Calculated properties

Formula & Space group & Case & Functional & Result \\
\hline
PtCo & - & (001) film, about 9 Å thick ({10-10} on the underlying hexagonal axes), with Si for the outermost Pt & DFT (PBE) & density of electronic states g(E) within roughly 0.2 eV on either side of the Fermi level 1.092 states/eV per atom; spin polarization near the Fermi level -40.24 %; largest atomic spin magnetic moment 1.186 μ_B \\
Zn$_2$Mg$_3$O$_5$ & No. 12 & - & SevenNet-0 (machine-learned potential) & Hill-averaged shear modulus G$_H$ 76.66 GPa; Young's modulus (Voigt–Reuss–Hill average) 197.3 GPa; Voigt-Reuss-Hill Poisson ratio ν$_{VRH}$ 0.287; polycrystalline longitudinal sound velocity 7.323 km s⁻¹; polycrystalline transverse sound velocity 4.003 km s⁻¹; elastic-constant Debye temperature T$_D$ 620.1 K \\
Sr$_2$RbCsCl$_6$ & No. 38 & - & PET-MAD-S 1.6 (machine-learned potential) & elastic-constant Debye temperature T$_D$ 176.4 K \\
C15 V$_2$Zr & - & - & WC & density of electronic states g(E) within roughly 0.4 eV on either side of the Fermi level 1.742 states/eV per atom \\